{"compound": "OH-terminated amorphous HfO2 (6.7 OH nm⁻²)", "system": "inhibitor layer of hexafluoroacetylacetone (enol) (bound by Hhfac + OH* → C5HO2F6* + H2O), A = 1.19 nm², θ = 0.8 molecules nm⁻²", "method": "r2SCAN+rVV10", "remark": "one patch of a glass that a learned potential made", "van der Waals surface coverage": 0.32, "diameter of the widest gap between adsorbed molecules [Å]": 6.4, "mean thickness of the molecular layer, from the surface to each molecule's top atom [Å]": 2.9}
{"compound": "the gas-phase dissociative electron attachment e⁻ + tBuF → CH3CF(CH2)CH3⁻ (as loosely held pieces) + H", "system": "parent molecule: tert-butyl fluoride", "method": "ωB97M-V//ωB97X-D3(BJ)", "remark": "not checked against measurements", "0 K thermochemical limit for the reaction [eV]": 2.53}
{"compound": "OH-terminated amorphous Al2O3 (7.2 OH nm⁻²)", "system": "MoO2Cl2 adsorbed on a full inhibitor layer of acetylacetone (enol) (bound by Hacac + OH* → C5H7O2* + H2O; 3.6 per nm²), A = 1.11 nm², P = 10 Pa", "method": "transition-state theory on optB88-vdW//r2SCAN+rVV10", "remark": "not checked against measurements; one patch of a glass that a learned potential made; the slab has a lower form; with estimated vibrations", "log10 of the equilibrium fractional coverage by the intact molecule at 400 °C, ignoring reactions": -9.4}
{"compound": "B- and P-doped silica glass with B:P:Si = 3:2:14 (simulated as Si28B6P4O75)", "system": "one H2 molecule, transition-state geometry, one cell's bottleneck, ring composition 5 Si, 1 B, 1 P, 7 O, center 2.27 Å from the nearest unperturbed host atom, shortest guest–host distance 2.39 Å (H–O)", "method": "r2SCAN+rVV10", "remark": "the glass is a bond-switching model; one of the path's saddles is unconfirmed, so the barrier may be too low", "maximum guest harmonic frequency in the frozen-host approximation [cm^-1]": 4410, "harmonic vibrational frequency of the guest's 2nd highest mode with the glass atoms frozen [cm^-1]": 650, "harmonic vibrational frequency of the guest's 3rd highest mode with the glass atoms frozen [cm^-1]": 530, "ω_harm of the guest (4th highest mode, fixed host) [cm^-1]": 390, "ω_harm of the guest (5th highest mode, fixed host) [cm^-1]": 220}
{"compound": "amorphous In-Ga-Zn oxide (In:Ga:Zn = 4:2:3)", "system": "O atom (neighbours Ga at 1.78 Å (which has 4 O), In at 2.05 Å (5 O)), defect-free, quenched sample 4, 1 eV broadening, energy scale calibrated to ZnO's measured peak", "method": "r2SCAN with a full core hole", "remark": "not checked against measurements; a learned potential made the glass", "O K-edge XANES peak height (absolute cross section, peak 1 of 3) [Mb]": 1.08, "O K-edge XANES peak height (absolute cross section, 2nd of 3 peaks) [Mb]": 0.75, "O K-edge absorption cross section at the 3rd of 3 peaks [Mb]": 0.44}
{"compound": "splitting of adsorbed CN into C and N adatoms on Al/Rh-terminated RhAl(110)", "method": "harmonic transition-state theory on r2SCAN+rVV10//rev-vdW-DF2", "remark": "the same calculation in rev-vdW-DF2 missed its lab check on barriers", "decadic logarithm of the forward rate coefficient in s⁻¹ at 200 °C": -17.8, "decadic logarithm of the forward rate coefficient in s⁻¹ at 300 °C": -12.6, "decadic logarithm of the forward rate coefficient in s⁻¹ at 400 °C": -8.9, "log10(k_rev/s⁻¹) at 300 °C, per site at unit coverages": 1.4}
{"compound": "the gas-phase oxidative addition Pt(CH3)2(CO)2 + H2 → PtH2(CH3)2(CO)2", "method": "PBE0-D3(BJ)//ωB97X-D3(BJ)", "remark": "the same calculation in ωB97M-V missed its lab check on activation energies", "enthalpy of activation at 298 K (singlet pathway, from separated reactants) [kJ/mol]": 105.2}
{"compound": "the reaction CH3CCH2* → CH2CCH2* + H* on Al-terminated θ-CuAl2(001)", "method": "rev-vdW-DF2", "remark": "not checked against measurements", "reaction energy relative to isolated adsorbed species, without coadsorbate interactions [eV]": 0.50}